Calculations on NbYPb2O6 (#12) with MACE-MPA-0 (machine-learned potential) yield a volume of 15 Å³/atom.

With BEEF-vdW, we obtain for IrGe2 (Fm-3m) a formation energy of -0.2 eV/atom.

Calculations on Bi3Pd3Ba2 (#71) with r²SCAN yield a density of states within about 0.4 eV of the Fermi level of 0.346 states/eV per atom.

Calculations on C20H17N3O3 (#1) (P = 2 GPa) with DD-RSH-CAM yield a calculated band gap of 5.5 eV.

With GGA-PBEsol, we obtain for rutile molybdenum(IV) oxide (+0.75% (110) biaxial strain) a density of states within about 0.2 eV of the Fermi level of 0.469 states/eV per atom, a spin polarisation near the Fermi level of 37.17 %, a largest spin moment on one atom of 1.258 μB, an energy relative to the unstrained cell of 1.999 meV/atom and a mean in-plane stress, positive in tension of 4.139 GPa.

Calculations on AlGa2N2As (#44) with MACE-MPA-0 (machine-learned potential) (remark: doubtful: it relaxed to a cell whose proportions differ from the given one's by over 8%) yield a lowest optical phonon at the zone centre (negative if imaginary) of 97.12 cm⁻¹.

Calculations on WMnSr2O6 (#14) (+2.4% (100) biaxial strain) with PBEsol0 (remark: not the ground state) yield a calculated band gap of 3.5 eV.

Calculations on NiAg2Cu2Ir2 (P1) (P1 order with 68% unlike pairs) with GGA-PBEsol yield a formation energy of 0.3 eV/atom.

Calculations on Zn2CuP2O8 (#2) (-2.4% (100) biaxial strain) with HSE yield a magnetic moment of 0.1 μB/atom.

Calculations on NiCoAl3 (#156) with r²SCAN yield an elastic constant C33 of 312.9 GPa, an elastic constant C44 of 94.05 GPa, a Poisson's ratio (Hill average) of 0.240, a longitudinal speed of sound in a polycrystal of 7.460 km/s, a transverse speed of sound in a polycrystal of 4.362 km/s and an elastic Debye temperature of 605.9 K.

Calculations on Co3Ir2Si5 (P4/mmm) with r²SCAN yield a density of 10.07 g/cm³, a mean distance to the nearest neighbour of 2.453 Å, a lattice constant a of 2.765 Å, a lattice constant c of 15.14 Å and a mean distance from the Ir site to its 8 nearest neighbours of 2.585 Å.

Calculations on PtSn2Se5S (#8) with HSEsol yield a calculated smallest direct gap of 1.493 eV.

With GGA-PBEsol, we obtain for Ir7Hg (Fm-3m) (remark: without LO-TO splitting) a highest zone-center phonon of 214 cm-1.

With HSE, we obtain for Hg2SiTe4 (#1) (remark: doubtful: it includes the strain energy of another functional's geometry) an energy relative to the I-4 order of 39.66 meV/atom.

With PET-MAD-S 1.6 (machine-learned potential), we obtain for ordered Sn0.5Si0.5N (#187) (remark: doubtful: it includes the strain energy of another functional's geometry) a formation energy of 0.5 eV/atom.

With r²SCAN+SOC, we obtain for Mo2NiPt (Pmm2) (at 2 GPa) a density of states within about 0.2 eV of the Fermi level of 0.763 states/eV per atom and a mean Fermi velocity of 3.398 10⁵ m/s.

Calculations on ordered Cd0.5Hg0.5S (#4) with HSE yield a density of 6.083 g/cm³, a mean distance to the nearest neighbour of 2.551 Å, a lattice constant a of 7.241 Å, a lattice constant b of 6.809 Å, a lattice constant c of 8.353 Å and a β of the conventional cell of 90.01 °.

With SCAN+rVV10, we obtain for LiTiIrSi (F-43m) a hole mass (harmonic mean over directions) of 0.779 m_e.

With HSE, we obtain for Zn7Ta (#225) (-1.5% strain applied along the [111] axis) a density of states within about 0.2 eV of the Fermi level of 0.175 states/eV per atom.

With mTASK, we obtain for Zn2Si2P3Sb (#5) (constrained to the Zn2Si2As3Sb lattice) (remark: doubtful) an electron effective mass of 0.28 m_e.

With r²SCAN+D3(BJ), we obtain for Ag2TeCl6 (#148) (biaxially strained by +1% in the (11-20) plane, cell otherwise fixed) an energy relative to the unstrained cell of 0.258 meV/atom and a mean in-plane stress, positive in tension of 0.372 GPa.

With HSE, we obtain for AuRbSe (#63) (-2% (001) biaxial strain) a calculated band gap of 2.7 eV.

With GGA-PBEsol, we obtain for a 2D slab of ordered ZrS0.5Se1.5 a calculated smallest direct gap of 0.429 eV.

Calculations on FeCo2Ir2ZnGa2 (P4mm) with BEEF-vdW yield a formation energy of -0.2 eV/atom.

Calculations on AgCo2 (#139) with GGA-PBEsol yield a bulk modulus of 169 GPa.

Calculations on Al2PdCo2IrMn2 (#74) with GGA-PBEsol yield a volume of 13 Å³/atom.

With HSE, we obtain for TiAl2BaO6 (#148) a density of 4.159 g/cm³, a mean distance to the nearest neighbour of 1.965 Å, a lattice constant a of 4.971 Å, a lattice constant c of 18.76 Å and a mean distance from the Ti site to its 6 nearest neighbours of 1.959 Å.

Calculations on Bi2S2Se (Pnnm) with DFT-LDA (remark: doubtful) yield an electron effective mass of 0.16 m_e.

Calculations on ZnAg2SiSSe3 (#8) with HSE yield a calculated band gap of 1.9 eV.

Calculations on Sc4P2SbAsO16 (#71) (-2.4% strain applied along the [010] axis) with GGA-PBEsol yield a median energy of the optical transitions of 8.366 eV, an energy relative to the unstrained cell of 7.269 meV/atom and a uniaxial stress, positive in tension of -9.251 GPa.

With r²SCAN, we obtain for VP2O6F2 (#147) (remark: doubtful: it includes the strain energy of another functional's geometry) a formation energy of -2.6 eV/atom.

Calculations on AlSc3 (#221) with GW (G₀W₀@PBEsol) yield a density of states within about 0.2 eV of the Fermi level of 1.429 states/eV per atom and a mean Fermi velocity of 2.524 10⁵ m/s.